Calculated properties

* tetragonal Fe4 Rh5 Zn1 (space group P4/mmm): PBEsol+DMFT computed band gap E_g 0.00 eV
* Au4GeBi2 (space group P21/m): WC computed band gap E_g 0.00 eV